DFT results

| Compound | Space group | System | measured | Functional | Result |
|---|---|---|---|---|---|
| Sr2ZnGe2O7 | P-421m | - | - | r²SCAN | density 4.67 g/cm³; energy above competing phases -19 meV/atom; cohesive energy 5.12 eV/atom |
| Tl2Hg3S4 | Ibam | - | - | r2SCAN+rVV10 | density 8.16 g/cm³; energy above competing phases 30 meV/atom; cohesive energy 2.42 eV/atom |
| orthorhombic Ni2Co2FeY | Cmmm, #65 | - | - | r²SCAN | density 7.59 g/cm³; cohesive energy 4.74 eV/atom; states at Fermi level 0.907 per eV per atom |
| NaCuSe | P4/nmm | - | - | r²SCAN | density 4.90 g/cm³; cohesive energy 3.22 eV/atom |
| L21 CrRu2Ge | - | nonmagnetic calculation | - | r²SCAN | density 10.42 g/cm³; cohesive energy 4.95 eV/atom; states at Fermi level 1.441 per eV per atom |
| trigonal La6Si3Te14 | P3, #143 | - | - | r2SCAN+rVV10 | density 6.01 g/cm³; energy above competing phases 62 meV/atom; cohesive energy 4.49 eV/atom |
| gamma-magnesium hydride | Pbcn, #60 | - | MgH2 (P42/mnm): cohesive energy = 2.27 eV per atom; MgH2 (tetragonal, P42/mnm): density = 1.45 g/cm³ (298 K) | r²SCAN | density 1.47 g/cm³; energy above competing phases -263 meV/atom; cohesive energy 2.39 eV/atom |
| NiTi2S4 | Cm | - | - | r2SCAN+rVV10 | density 3.98 g/cm³; energy above competing phases -2 meV/atom; cohesive energy 5.23 eV/atom |
| LaAu2Ga2 | P4/nmm | no spin | - | r²SCAN | density 10.72 g/cm³; cohesive energy 4.05 eV/atom; states at Fermi level 0.54 per eV per atom |
| trigonal Sn3Zn2Sr4N8 | P-3m1, #164 | - | - | r²SCAN | density 6.56 g/cm³; cohesive energy 3.83 eV/atom |
| rhombohedral Mo2LiS4F | R-3m, #166 | - | - | r2SCAN+rVV10 | density 4.44 g/cm³; energy above competing phases 34 meV/atom; cohesive energy 4.86 eV/atom |
| Co3RuS8 | R-3 | - | - | r²SCAN | density 5.16 g/cm³; energy above competing phases 12 meV/atom; cohesive energy 4.19 eV/atom; states at Fermi level 0.31 per eV per atom |
| rhombohedral Sr2Li2BN3 | R-3m, #166 | - | - | r2SCAN+rVV10 | density 3.54 g/cm³; cohesive energy 4.42 eV/atom |
| YAcCl6 | P-3 | - | - | r2SCAN+rVV10 | density 4.24 g/cm³; energy above competing phases 16 meV/atom; cohesive energy 4.82 eV/atom |
| monoclinic Sn2PdNaF11 | C2/m, #12 | - | - | r²SCAN | density 4.41 g/cm³; energy above competing phases 12 meV/atom; cohesive energy 3.92 eV/atom |
| rhombohedral Al7Ni6 | R-3m, #166 | - | - | r²SCAN | density 5.57 g/cm³; energy above competing phases 12 meV/atom; cohesive energy 4.73 eV/atom; states at Fermi level 0.30 per eV per atom |
| cubic TiSrBaGeO6 | F-43m, #216 | - | - | r²SCAN | density 6.16 g/cm³; energy above competing phases 49 meV/atom; cohesive energy 5.87 eV/atom |
| monoclinic Cu2PbO2 | P21/c, #14 | - | - | r²SCAN | density 8.12 g/cm³; energy above competing phases 27 meV/atom; cohesive energy 4.03 eV/atom |
| pyrite iron disulfide | - | nonmagnetic calculation | FeS2 (Pa-3): cohesive energy = 1152.1 kJ/mol (standard enthalpy of atomisation at 298 K); FeS2 (pyrite, Pa-3): density = 5.1 g/cm³ | r²SCAN | density 5.05 g/cm³; cohesive energy 4.03 eV/atom |
| CaIn | Pm-3m | - | - | r²SCAN | density 4.55 g/cm³; energy above competing phases 7 meV/atom; cohesive energy 2.82 eV/atom; states at Fermi level 0.43 per eV per atom |
| Cs4Pu3O12 | I4/mmm | - | - | r²SCAN | density 6.80 g/cm³; energy above competing phases 93 meV/atom; cohesive energy 4.77 eV/atom |
| Cs2PdSb2 | Cmcm | - | - | r²SCAN | density 5.11 g/cm³; energy above competing phases -47 meV/atom; cohesive energy 2.74 eV/atom |
| BaFe3Hf4O12 | Im-3 | - | - | r2SCAN+U | density 8.18 g/cm³; energy above competing phases 67 meV/atom |
| Mn2MoGa | Fm-3m | - | - | PBEsol | density 9.26 g/cm³; states at Fermi level 0.85 per eV per atom |